DFT results

| Crystal | Symmetry | System | Method | Remark | Substitution energy [eV] |
|---|---|---|---|---|---|
| marcasite-type CoSe<sub>2</sub> | - | Mg substituting for Co, sublattice concentration 1/8 | LDA | doubtful: it includes the strain energy of another functional's geometry | -0.42 |
| LaPS | Pnma, #62 | Si substituting for P, sublattice concentration 1/8 | PBEsol | doubtful | 1.10 |
| Pb<sub>5</sub>Sn<sub>2</sub>Se<sub>2</sub>Te<sub>5</sub> | Cm, #8 | Sb substituting for Pb (site 5 of 5), sublattice concentration 1/15 | PET-OMat-S (machine-learned potential) | - | 0.92 |
| ordered ZnS<sub>0.75</sub>Se<sub>0.25</sub> | P6<sub>3</sub>mc, #186 | Bi substituting for Se, sublattice concentration 1/6 | LDA | doubtful: it includes the strain energy of another functional's geometry | 3.05 |
| PdTe<sub>5</sub> | P2/m, #10 | Pb substituting for Pd, sublattice concentration 1/4 | HSE06 | - | 1.30 |
| Bi<sub>2</sub>WO<sub>6</sub> | Aea2, #41 | Ti substituting for W, sublattice concentration 1/4 | BLYP | doubtful: it includes the strain energy of another functional's geometry | 1.70 |
| Sr5Ge3 | I4/mcm | Si substituting for Ge (8-fold site), 1 in 12 | r²SCAN | - | 0.58 |
| Ti<sub>2</sub>CuAl<sub>3</sub> | P3m1, #156 | Pt substituting for Cu, sublattice concentration 1/4 | PBEsol | - | -1.70 |
| TaNb<sub>2</sub>WP<sub>4</sub> | Pmm2, #25 | Ti substituting for Nb (site 2 of 2), sublattice concentration 1/8 | PET-OMAD-S (machine-learned potential) | - | -0.42 |
| K4Ta3NbO12 | R-3m | Ca substituting for K (site 1 of 2), 1 in 8 | rMS-RPBEl | doubtful: it includes the strain energy of another functional's geometry | -1.90 |
| SnS<sub>2</sub> | C2/m, #12 | Te substituting for S, sublattice concentration 1/24 | PET-OMat-S+D3(BJ) (machine-learned potential) | - | 0.63 |
| CsNaTiO<sub>3</sub> | Cmcm, #63 | Se substituting for O (6-fold site), sublattice concentration 1/24 | LDA | doubtful: it includes the strain energy of another functional's geometry | 4.41 |
| β-MgMoO4 | C2/m | W substituting for Mo (site 2 of 2), 1 in 4 | WC | doubtful: it includes the strain energy of another functional's geometry | -0.67 |
| HfZr4MoN6 | P3m1 | W substituting for Zr (site 1 of 4), 1 in 16 | r²SCAN+SOC | doubtful: it includes the strain energy of another functional's geometry | 2.94 |
| HfPt2S3Se3 | - | N substituting for S (site 2 of 3) in a sheet, 1 in 9 | PBEsol | - | 3.10 |
| AgGa<sub>2</sub>Se<sub>4</sub> | P-42m, #111 | Cu substituting for Ag, sublattice concentration 1/4 | r²SCAN | - | -0.24 |
| InAl<sub>2</sub>As<sub>3</sub> | Cc, #9 | Ge substituting for In, sublattice concentration 1/8 | LDA | doubtful: it includes the strain energy of another functional's geometry | 1.17 |
| HfTi<sub>5</sub>N<sub>4</sub>O<sub>6</sub> | Cm, #8 | P substituting for N (site 1 of 4), sublattice concentration 1/12 | r²SCAN | - | 2.99 |
| HfCo4Ag | F-43m | Cu substituting for Ag, 1 in 4 | HSE06 | doubtful: it includes the strain energy of another functional's geometry | -0.07 |
| ordered Mg<sub>3</sub>In<sub>0.5</sub>Al<sub>0.5</sub> | P4/mmm, #123 | Mn substituting for Mg (next to 4 In and 8 Mg), sublattice concentration 1/24 | MS1 | doubtful: it includes the strain energy of another functional's geometry | 0.44 |
| SrMgS<sub>2</sub>O<sub>8</sub> | R-3, #148 | F substituting for O (3-fold site), sublattice concentration 1/24 | r²SCAN+D3(BJ)-ATM | doubtful: it includes the strain energy of another functional's geometry | 1.32 |
| MgTiNi<sub>2</sub>Sb<sub>2</sub> | I-42d, #122 | Co substituting for Ni, sublattice concentration 1/8 | r²SCAN | - | 0.69 |
| Cu<sub>2</sub>GeTe<sub>3</sub> | Cc, #9 | Bi substituting for Ge, sublattice concentration 1/6 | r²SCAN | - | 0.43 |
| BaZn2 | Imma | Sr substituting for Ba, 1 in 8 | r²SCAN | - | -0.05 |